According to DFT-PBEsol, PoAlGaO<sub>4</sub> (#119) has an enthalpy of formation of -1.79 eV per atom.